{"compound": "clean Ru(0001) surface", "system": "reaction [C2F3O2]* + HfCl4 → Cl* + [C2F3O2]HfCl3* at a full inhibitor layer of CF3COOH (bound by CF3COOH → C2O2F3* + ½ H2; 6.3 per nm²), less one molecule per cell,, simulation cell cross-section 1.57 nm²", "method": "rev-vdW-DF2//r2SCAN+rVV10", "remark": "not checked against measurements", "reaction energy to the adsorbed products, relative to the separated reactants [eV]": -0.57}
{"compound": "reaction Mo((CH3)3CN)2Cl2* → Mo((CH3)3CN)2Cl* + Cl* on Mo(110)", "method": "optB88-vdW//rev-vdW-DF2", "remark": "this method puts whole depositions too far uphill", "surface reaction energy ΔE, each adsorbate in its own cell [eV]": -0.10}